Calculations on gaseous As(NH2)(NHtBu)2 (name: aminobis(tert-butylamino)arsine) with binary-encounter-Bethe (BEB) theory on G0W0 levels//ωB97X-D3(BJ) (remark: not checked against measurements) yield a Maxwellian EII rate coefficient at kT_e = 2 eV of 1.1e-15 m³/s, a Maxwellian EII rate coefficient at kT_e = 3 eV of 8e-15 m³/s, a Maxwellian EII rate coefficient at kT_e = 5 eV of 5e-14 m³/s and a Maxwellian EII rate coefficient at kT_e = 10 eV of 2.5e-13 m³/s.
Calculations on cluster of 5 Nb atoms on Mo(110) (unreacted with the surface) with PBEsol (remark: the same calculation in r2SCAN+rVV10 missed its lab check) yield a heaped or upright minus flat-lying energy difference of 1.25 eV.
With LDA, we obtain for Mg-doped rock-salt CaO (2 Mg replacing Ca in 16 formula units) (one quasi-random cell, stress-free, space group Fmmm, pseudocubic axes a ≤ b ≤ c, single domain at 0 K and fixed strain) (remark: not checked against measurements) a differential permittivity along c averaged over fields from −1 to +1 MV/cm of 16.8, an induced dipole moment per unit volume along c in a 1 MV/cm field of 1.40 μC/cm² and a volumetric capacitive energy density at 1 MV cm⁻¹ along c of 0.70 J/cm³.
Calculations on C on O's site next to Ca on Ga's site in β-Ga2O3 in C2/m (in its lowest form at each charge) with HSE06 (remark: not checked against measurements) yield a relaxation volume in charge state 0 of 14.2 Å³.
Calculations on the transition state for diffusion of F into the W(110) surface (the most weakly bound atom of an adsorbed layer of 10.5 F atoms/nm² (6 per cell), with the others left on the surface, between its most stable site on the surface and that up to 2.15 Å deep) with rev-vdW-DF2 (remark: the saddle leads to a state with another adatom moved) yield a Δz of F from the topmost clean-surface atoms (positive outward) of -0.50 Å, a nearest F–W separation of 2.01 Å, a nearest F–F distance for the F atom of 2.32 Å, a distance from F to its nearest F neighbor in the adlayer of 2.32 Å and an AIM atomic charge q_F of -0.81 e.
With harmonic transition-state theory on RPBE//rev-vdW-DF2, we obtain for CH<sub>3</sub>CH(CH<sub>3</sub>)OH(ads) → CH<sub>3</sub>CH(CH<sub>3</sub>)O(ads) + H(ads) on Ru(0001) at a C<sub>2</sub>H<sub>5</sub> precoverage of 4.9 nm⁻² (1.02 nm² cell) (remark: the layer has a lower arrangement that the search missed; the search may have missed a lower arrangement of the layer; may be too fast, as any rise to the separated fragments isn't counted; the reactant is unbound in this method, so this means little) a 200 °C forward rate constant, log10(k/s⁻¹) of 6.9, a 300 °C forward rate constant, log10(k/s⁻¹) of 7.9 and a 400 °C forward rate constant, log10(k/s⁻¹) of 8.7.
With ωB97M-V//ωB97X-D3(BJ), we obtain for the reactant complex of the gas-phase protolysis PtCl2(CO)2 + CH3CH2OH → Pt(CH3CH2O)Cl(CO)2 + HCl (singlet) (remark: not checked against measurements) a relative enthalpy ΔH at 298 K (isolated reactants taken as zero) of -28.1 kJ mol⁻¹.
With PW6B95-D3(BJ)//ωB97X-D3(BJ), we obtain for the reactant-complex minimum on the gas-phase potential energy surface for the silylation NiCl<sub>2</sub> + Si<sub>2</sub>Cl<sub>6</sub> → Ni(SiCl<sub>3</sub>)Cl + SiCl<sub>4</sub> (triplet) (remark: not checked against measurements) a relative enthalpy ΔH at 298 K (isolated reactants taken as zero) of -41.9 kJ mol⁻¹.
Calculations on a Mn<sub>Ga</sub> center in ZB AsGa (charge 0, spin 2, about C3v symmetry, nucleus: As with 3 Ga at 2.43 to 2.44 Å and 1 Mn at 2.52 Å, 2.52 Å from the atom with the most spin) with DD-PBE0 on HSE06 geometries yield a ⁷⁵As nuclear quadrupole coupling constant of -25.3 MHz and a spin density integrated over the atom's Voronoi cell of -0.092 electrons.
Calculations on an In atom (bonded to 6 O; 3.45 Å from the defect) at an O vacancy holding one H (charge +1; as H on metal; the missing O was bonded to 3 In and 1 Zn; nearest metals In at 2.0 Å, Zn at 2.3 Å, In at 2.4 Å, In at 2.5 Å and Zn at 2.8 Å) in amorphous In-Ga-Zn oxide (In:Ga:Zn = 2:1:3) with HSE06 on r²SCAN geometries (remark: such values missed their lab check, which had only other elements; a learned potential made the glass) yield a QCC C_Q for In-115 of -239 MHz.
Calculations on InSb (F-43m) with Bi on 3.12% of the Sb sites (4.5×10²⁰ cm⁻³) (periodic array of neutral dopants, at the undoped r2SCAN+rVV10 lattice, no spin-orbit coupling) with HSE06 on r²SCAN geometries (remark: this method missed its lab check) yield a calculated dopant-induced band-gap change ΔE<sub>g</sub> between host-derived band edges of -0.043 eV.
Calculations on the reaction H<sub>2</sub>O + SiF<sub>3</sub>(SiH<sub>2</sub>OH) → SiH<sub>3</sub>(OH) + SiF<sub>3</sub>(OH) in aqueous solution (undissociated molecules at 1 mol/L in pure water, no explicit solvent) with r²SCAN-D4/SMD//B3LYP-D4 (remark: checked against only a few measurements) yield a ΔG<sub>rxn</sub> at 25 °C of -127.8 kJ mol⁻¹.